orthopyroxene MgGeO3, Sb substitutional on Ge, site 8c at 0.04 0.73 0.65 | DD-RSH-CAM | E(0/+1) - E_VBM 5.14 eV | E_CBM - E(0/+1) 2.00 eV | E(-1/0) - E_VBM 5.53 eV | E_CBM - E(-1/0) 1.61 eV
Y4Hf3O12 (space group P-1), Nb substitutional on Hf, site 2i at 0.49 0.99 0.75 | r2SCAN with HSE06 band edges | E(-3/-2) - E_VBM 5.36 eV | E_CBM - E(-3/-2) 0.76 eV
Ba4Ta2O9 (space group P63/m), W substitutional on Ta | r2SCAN with HSE06 band edges (remark: further charges may be stable) | E(0/+1) - E_VBM 4.19 eV | E_CBM - E(0/+1) 1.40 eV | E(-1/0) - E_VBM 4.64 eV | E_CBM - E(-1/0) 0.95 eV
xenotime TbPO4, C substitutional on O | r2SCAN with HSE06 band edges (remark: further charges may be stable; 4f levels left out) | E(+2/+4) - E_VBM 1.19 eV
InSiSe3 (space group C2/m), vacancy on the Se sublattice, site 4i at 0.31 0 0.39 | DFT-HSE06 (remark: further charges may be stable; From another starting structure this defect rearranged the whole cell, so a lower form exists, its energies are upper limits, and its levels may be wrong) | E(+1/+2) - E_VBM 0.08 eV | E_CBM - E(+1/+2) 1.17 eV | E(0/+1) - E_VBM 0.23 eV | E_CBM - E(0/+1) 1.02 eV
Mg4TiN4 (space group P-1), O substitutional on N, site 2i at 0.34 0.32 0.53 | r2SCAN with HSE06 band edges (remark: further charges may be stable) | E(0/+1) - E_VBM 2.74 eV
Cu3POSe3 (space group Cm), Br substitutional on Se, site 4b at 0.03 0.26 0.84 | DFT-HSE06 | E(-1/+1) - E_VBM 0.20 eV | E_CBM - E(-1/+1) 1.07 eV
ZnMoTeO6 (space group P21212), vacancy on the Mo sublattice | r2SCAN+rVV10 with HSE06 band edges | E(+1/+2) - E_VBM 1.30 eV | E_CBM - E(+1/+2) 2.83 eV | E(0/+1) - E_VBM 1.48 eV | E_CBM - E(0/+1) 2.65 eV | E(-2/0) - E_VBM 1.57 eV | E_CBM - E(-2/0) 2.56 eV
scheelite-type BaMoO4, Ba interstitial | r2SCAN with HSE06 band edges (remark: further charges may be stable) | E(+1/+2) - E_VBM 4.07 eV | E_CBM - E(+1/+2) 1.51 eV | E(0/+1) - E_VBM 4.68 eV | E_CBM - E(0/+1) 0.91 eV
As2TeSe2 (space group C2/m), Se vacancy, site 4i at 0.14 0 0.97 | DD-RSH-CAM (remark: further charges may be stable) | E(0/+2) - E_VBM 0.53 eV | E_CBM - E(0/+2) 0.38 eV
Mg2SnSiP4 (space group I-4), Mg-on-Sn antisite defect | DFT-HSE06 (remark: further charges may be stable) | E(-2/-1) - E_VBM 0.88 eV | E_CBM - E(-2/-1) 1.46 eV
rhombohedral LaAlO3 (space group R-3c), N on O's site next to Sr on La's site | PBE0 (remark: N_O–Sr_La(+5) may not be converged) | E(+3/+5) - E_VBM 0.83 eV
BaGaSnH (space group P3m1), H vacancy | DD-RSH-CAM | E(0/+1) - E_VBM 0.29 eV | E_CBM - E(0/+1) 0.53 eV | E(-1/0) - E_VBM 0.46 eV | E_CBM - E(-1/0) 0.35 eV
Cd5OS4 (space group I-4m2), vacancy on the Cd sublattice, site 4e at 0 0 0.22 | DFT-HSE06 (remark: further charges may be stable) | E(+3/+4) - E_VBM 0.85 eV | E_CBM - E(+3/+4) 0.90 eV | E(+2/+3) - E_VBM 0.92 eV | E_CBM - E(+2/+3) 0.83 eV | E(-2/+2) - E_VBM 1.33 eV | E_CBM - E(-2/+2) 0.41 eV
cubic Y2O3 (space group Ia-3), O vacancy | r2SCAN with HSE06 band edges (remark: further charges may be stable) | E(+1/+2) - E_VBM 2.97 eV | E_CBM - E(+1/+2) 2.68 eV | E(0/+1) - E_VBM 4.19 eV | E_CBM - E(0/+1) 1.46 eV | E(-1/0) - E_VBM 5.29 eV | E_CBM - E(-1/0) 0.36 eV
molybdenite (MoS2) (space group P63/mmc), Ti substitutional on Mo | DFT-HSE06 | E(-2/-1) - E_VBM 0.78 eV | E_CBM - E(-2/-1) 0.55 eV
Sr3GaN3 (space group P63/m), Ga interstitial | r2SCAN with HSE06 band edges (remark: further charges may be stable) | E(+2/+3) - E_VBM 0.23 eV
GaAl2As3 (space group Cc), Al interstitial | r2SCAN with HSE06 band edges (remark: further charges may be stable) | E(+1/+3) - E_VBM 0.34 eV | E_CBM - E(+1/+3) 1.73 eV
C (space group Fd-3m), B on C's site | r2SCAN with HSE06 band edges | E(-1/0) - E_VBM 0.28 eV | E_CBM - E(-1/0) 5.03 eV [experiment: C (diamond, Fd-3m): defect level above the valence band 0.35 eV (for B, acceptor, approximate), defect level above the valence band 0.37 eV (for B, acceptor, type IIb)]
tetragonal ZrO2, Mn substitutional on Zr | r2SCAN with HSE06 band edges | E(0/+1) - E_VBM 1.38 eV | E_CBM - E(0/+1) 4.33 eV | E(-1/0) - E_VBM 2.62 eV | E_CBM - E(-1/0) 3.08 eV | E(-2/-1) - E_VBM 3.01 eV | E_CBM - E(-2/-1) 2.69 eV
3C-SiC (space group F-43m), As substitutional on Si | r2SCAN with HSE06 band edges (remark: further charges may be stable) | E(0/+1) - E_VBM 2.19 eV [experiment: SiC (4H, P63mc): defect level below the conduction band 127 meV (for As, donor, cubic site)]
ordered ZnSe0.25S0.75 (space group R3m), Gd substitutional on Zn, site 3a at 0 0 0.75 | r2SCAN with HSE06 band edges (remark: 4f levels left out) | E(0/+1) - E_VBM 2.69 eV | E_CBM - E(0/+1) 0.03 eV
ordered Sc0.5Al0.5N (space group Pmc21), Fe substitutional on Sc | r2SCAN with HSE06 band edges | E(+2/+3) - E_VBM 0.08 eV
Na3Tm2InSe6 (space group C2/m), Mn substitutional on In | r2SCAN+rVV10 with HSE06 band edges (remark: 4f levels left out) | E(-1/0) - E_VBM 0.89 eV | E_CBM - E(-1/0) 1.31 eV
Ag2BeGeSe4 (space group I-4), Sb substitutional on Ge | DFT-HSE06 | E(0/+1) - E_VBM 1.04 eV | E_CBM - E(0/+1) 0.65 eV | E(-1/0) - E_VBM 1.36 eV | E_CBM - E(-1/0) 0.34 eV
In2O3 glass, Ni interstitial, mean over sites | DFT-HSE06 (remark: this method failed its lab check; a learned potential made the glass; the carrier often lies away from the defect) | E(+3/+4) - E_VBM 0.35 eV | E_CBM - E(+3/+4) 1.77 eV | E(+2/+4) - E_VBM 0.59 eV | E_CBM - E(+2/+4) 1.53 eV
Ca2HfO4 (space group Pbam), Ca-on-Hf antisite defect | r2SCAN with HSE06 band edges (remark: further charges may be stable) | E(-2/-1) - E_VBM 1.65 eV | E_CBM - E(-2/-1) 3.82 eV
Sr2ZnPdO5 (space group Cmc21), Pd-on-Zn antisite defect | DFT-HSE06 (remark: further charges may be stable) | E(0/+1) - E_VBM 1.13 eV | E_CBM - E(0/+1) 0.79 eV
ordered Mg0.25Cd0.75Te (space group Amm2), Cd interstitial | DFT-HSE06 (remark: further charges may be stable) | E(0/+2) - E_VBM 1.61 eV | E_CBM - E(0/+2) 0.30 eV
CaGa2P2 (space group P63/mmc), S substitutional on P | DFT-HSE06 | E(0/+1) - E_VBM 0.61 eV | E_CBM - E(0/+1) 0.15 eV | E(-1/0) - E_VBM 0.73 eV | E_CBM - E(-1/0) 0.03 eV
InGeSe (space group R-3m), H interstitial | DD-RSH-CAM | E(-1/+1) - E_VBM 0.63 eV | E_CBM - E(-1/+1) 0.31 eV
Mg2Ti3O8 (space group P63mc), O interstitial | r2SCAN with HSE06 band edges (remark: further charges may be stable) | E(+3/+4) - E_VBM 1.18 eV | E_CBM - E(+3/+4) 3.21 eV